DFT results

## Mn(SO4)2 (R3)
HSE06 hybrid DFT results
theoretical lowest direct bandgap: 1.86 eV

## Zr3Ni4Si2 (P-62m)
r2SCAN meta-GGA results
imaginary part of the dielectric constant due to interband transitions at 0.5 eV: 34
imaginary part of the dielectric constant due to interband transitions at 0.75 eV: 27
imaginary part of the dielectric constant due to interband transitions at 1 eV: 26
imaginary part of the dielectric constant due to interband transitions at 1.25 eV: 25
imaginary part of the dielectric constant due to interband transitions at 1.5 eV: 28
imaginary part of the dielectric constant due to interband transitions at 2 eV: 31

## Zr2Ta3Mo (R-3m)
r2SCAN meta-GGA results
atomic volume: 19.7 Å³ per atom

## Tl3Mg2NiF9 (P-3m1)
r2SCAN+U results
electron effective mass in the ab plane: 5.7 m0
electron effective mass along [001]: 18 m0

## Ba3Mn2MoO9 (P-3m1)
r2SCAN+U results
DOS at the Fermi level: 0.030 per eV per atom

## Y5Zr3 (Cmmm)
r2SCAN meta-GGA results
real part of the dielectric function at 633 nm: -3.3
ε″(633 nm): 17

## Ag2MnSnCl6 (R-3)
r2SCAN+U+rVV10 results
electron occupation of the 4d subshell per silver atom: 9.9
Ag 4d-band center vs. VBM (occupied states): -1.91 eV
electron occupation of the 3d subshell per manganese atom: 5.2
Mn 3d-band center vs. VBM (occupied states): -3.38 eV
electron occupation of the 5s subshell per tin atom: 2.0
Sn 5s-band center vs. VBM (occupied states): -4.72 eV

## ordered Hf0.5Ti0.5As (R3m)
r2SCAN meta-GGA results
shortest Ti–As distance: 2.56 Å
shortest Hf–As distance: 2.64 Å

## MgRhPdSb (F-43m)
r2SCAN meta-GGA results
imaginary part of the dielectric constant due to interband transitions at 0.5 eV: 46
imaginary part of the dielectric constant due to interband transitions at 0.75 eV: 20
imaginary part of the dielectric constant due to interband transitions at 1 eV: 11
imaginary part of the dielectric constant due to interband transitions at 1.25 eV: 6.7
imaginary part of the dielectric constant due to interband transitions at 1.5 eV: 6.6
imaginary part of the dielectric constant due to interband transitions at 2 eV: 7.1

## TlAlSn2F8 (P-1), Mössbauer hyperfine parameters of 119Sn
r2SCAN meta-GGA results
Sn Mössbauer isomer shift with respect to CaSnO3 or SnO2: 3.56 mm/s
quadrupolar splitting for Sn: 1.42 mm/s
principal EFG component Vzz at the Sn site: -17.1 ×10²¹ V/m²
electric field gradient asymmetry η at the tin nucleus: 0.16

## Ag2Sc2SnS6 (C2/m)
r2SCAN meta-GGA results
conduction-band effective mass: 0.81 m0

## SrAg2Al (Pnma)
r2SCAN meta-GGA results
width of the hyperbolic region: 0.00 eV
mean ε2 over 800–2500 nm (interband only, no Drude term): 40

## Na3Hg2RhO6 (C2/m)
r2SCAN meta-GGA results
average QTAIM charge of Na: 0.87 e
average QTAIM charge of Hg: 0.94 e
average QTAIM charge of Rh: 1.78 e
average QTAIM charge of O: -1.05 e

## TlAsOF4 (P21/c)
r2SCAN meta-GGA results
electron occupation of the 6s subshell per thallium atom: 1.9
Tl 6s-band center vs. VBM (occupied states): -1.20 eV
electron occupation of the 6p subshell per thallium atom: 0.3
Tl 6p-band center vs. VBM (occupied states): -3.24 eV
electron occupation of the 4s subshell per arsenic atom: 0.7
As 4s-band center vs. VBM (occupied states): -9.71 eV

## LaYMgZn (P4mm)
r2SCAN meta-GGA results
wavelength of the dip in reflectivity: 480 nm
reflectivity at the dip wavelength: 55 %

## C15H9BrCrO3 (P-1)
r2SCAN+SOC results
magnitude of the valence-band spin splitting: 0.00 meV
spin-splitting coefficient αVB: 0.00 eV Å
magnitude of the conduction-band spin splitting: 0.00 meV
k-linear conduction-band spin-splitting coefficient: 0.00 eV Å